First-principles data

When a C atom (in a molecule with no bond to the surface; bonded to H and 2 O) of intact adsorbed HCOOH on non-crystalline SiO2 carrying 4.1 OH per nm² of surface (coverage 0.69 per nm²) is calculated with HSE06 ΔSCF on r2SCAN+rVV10 geometries (remark: not checked against measurements; one small patch, and a learned potential made the glass; the surface is metastable, as it has a lower form; less sure, as electrons probably drifted into a level that the hole pulls down), the core-level C 1s binding-energy shift (relative to C bonded to H and 2 O in gaseous HCOOH) is -0.12 eV. When the metal atom (of those within 4 Å) whose 1s level changes most at interstitial H (charge +1) in amorphous oxide with a metal composition of In:Ga:Zn = 2:2:1 is calculated with LAK ΔSCF on r2SCAN geometries (remark: not checked against measurements; a learned potential made the glass; some sites include a lasting rearrangement of the glass), the scatter (1σ) of the core-level Ga 2p binding-energy shift (over 11 sites where that is Ga) is 0.31 eV, the scatter (1σ) of the core-level In 3d binding-energy shift (over 11 sites where that is In) is 0.31 eV and the scatter (1σ) of the core-level Zn 2p binding-energy shift (over 10 sites where that is Zn) is 0.33 eV. We ran HSE06-D3(BJ) on the band of the Al-N stretch of NH2 bonded to Al and Hf (one mode per cell) at the reacting site after the step N-H* + HfCl4 → N-HfCl3* + HCl on saturated AlN(10-10) with one Al–NH2 bond per topmost Al and one N–H bond per topmost N (0.9 nm² cell) (remark: not checked against measurements; the product may have lower forms; less sure, as it couples to atoms that were held) and found that its infrared intensity (per cell, field normal to the surface) is 26 km/mol. When ZnEt2 adsorbed on hydroxylated β-Ga2O3(010), with 5.8 terminal OH and 5.8 bridging OH per nm² (coverage 0.73 per nm², intact) is calculated with RPBE-D3//r2SCAN+rVV10 (remark: not checked against measurements), the adsorption energy (negative if bound) is -0.89 eV. When a Co interstitial (Co_{i}) in 4H-SiC (P63mc) (4H polytype, charge +1, spin 1, about C3v symmetry, nucleus: Si with 4 C at 1.81 to 1.98 Å and 1 Co at 2.12 Å, 2.12 Å from the atom with the most spin, mean of 3 alike) is calculated with HSE (remark: the isotropic part lacks core polarization), the isotropic ²⁹Si hyperfine coupling a is 4.36 MHz and the axial ²⁹Si hyperfine coupling b (A∥ = a + 2b) is 0.73 MHz. When the reaction O-H* + SiMe3(NMe2) → O-SiMe3* + HNMe2 (SiMe3(NMe2) = (dimethylamino)trimethylsilane) on hydroxylated ZrO2(-111) in the monoclinic phase, with 4.5 bridging OH/nm² (1.33 nm² cell, gas at 10 Pa) is calculated with transition-state theory on optB88-vdW//r2SCAN+rVV10 (remark: r2SCAN+rVV10 missed its lab check on sticking probabilities; includes a rearrangement of the surface), the Arrhenius activation energy of the reaction from the adsorbed state (250 °C) is 0.83 eV and the log10 of the rate constant of the reaction from the adsorbed state in s⁻¹ (250 °C) is 4.1. We ran CCSD(T) with measured sublimation enthalpies on the reaction Ir(CH2CHCHCH2)Cp(g) + 47/4 O2(g) → Ir(s) + 9 CO2(g) + 11/2 H2O(g) and found that its reaction enthalpy at 298 K is -53.47 eV. We ran ωB97M-V//r2SCAN+rVV10 on the reaction 2 Bi (top layer) → Bi2(g) + a dimer vacancy (desorption of a group V dimer) at the two atoms of one dimer (bare Bi and bare Bi) on clean Si(001)-2×1, strained by +3.0% in its plane, with its top layer of Bi (2.51 nm² cell) (remark: not checked against measurements; for the first to leave a perfect terrace; no saddle was found) and found that its activation barrier is 5.72 eV. When the reaction O-H* + O-AlMe2* → (O)2AlMe* + CH4 (later ligand exchange; following O-H* + AlMe3 → O-AlMe2* + CH4; the grafted Al is bonded to one O and one OH of the surface) on non-crystalline InGaZnO4 with 6.9 surface OH per nm² (1.16 nm² cell) is calculated with r2SCAN+rVV10 (remark: one patch of a glass that a learned potential made), the length of the new Al-O bond in the product is 1.83 Å. When electron-impact dissociative attachment of NiHI gas forming NiI and H⁻ is calculated with CCSD(T)//ωB97X-D3(BJ) (remark: not checked against measurements), the thermochemical threshold energy at 0 K is 1.43 eV. We ran transition-state theory on rev-vdW-DF2//r2SCAN+rVV10 on (cyclopentadienyl)tris(dimethylamido)hafnium adsorbed on a full inhibitor layer of hexafluoroacetylacetone (enol) (bound by Hhfac + NH2* → C5HO2F6* + NH3; 1.7 per nm²), less one molecule per cell, on a-Si3N4 with an areal density of 4.3 per nm² for NH2 and 4.3 per nm² for NH (1.16 nm² cell, gas at 10 Pa) (remark: not checked against measurements; one patch of a glass that a learned potential made; the slab has a lower form; with estimated vibrations) and found that its log10 of the equilibrium fractional coverage by the intact molecule, ignoring reactions (250 °C) is -6.8. When an In atom (neighbours O at 2.01, 2.07, 2.10, 2.24 and 2.35 Å; nearest metal Zn at 2.99 Å) in non-crystalline In-Zn oxide of metal composition In:Zn = 1:1 (defect-free, quenched sample 2) is calculated with r²SCAN (remark: not checked against measurements; a learned potential made the glass), the initial-state In 1s binding-energy shift (relative to its element's mean in the defect-free film) is 0.06 eV. We ran HSE on an O vacancy with added 2 F near the interface of SiO2 on Si(001) (model 2) (0.2 Å into the amorphous SiO2 from interface 1) (remark: one site in one model; shallow levels aren't counted) and found that its stable charge across the gap of Si is 0.00 e. We ran DD-PBE0 on the F_O defect in a-In-Ga-Zn-O with a cation ratio of In:Ga:Zn = 3:1:2 (at an O site originally bonded to Zn at 1.98 Å, Ga at 2.01 Å, In at 2.08 Å, In at 2.18 Å) (remark: a learned potential made the glass; not checked against measurements; one site in one model; may include the glass's own relaxation) and found that its transition level below conduction band (+1/-1) is -0.18 eV. When the reaction Al* + F* + Al(CH3)3(g) → Al(CH3)* + AlF(CH3)2(g) at a top Al atom (originally bonded to 2 O and 2 F) on amorphous-phase Al2O3, θ(F) = 7.2 nm⁻² (1.11 nm² cell) is calculated with HSE06-D3(BJ)//r2SCAN+rVV10 (remark: not checked against measurements; one patch of a glass that a learned potential made; the surface is metastable, as it has a lower form), the reaction energy of the ligand's uptake is -0.29 eV. We ran optB86b-vdW on r2SCAN geometries on Cu replacing Zr (Cu_{Zr}) in ZrN (Fm-3m) (remark: not checked against measurements) and found that its solution energy (against bulk Cu and bulk Zr) is 4.28 eV.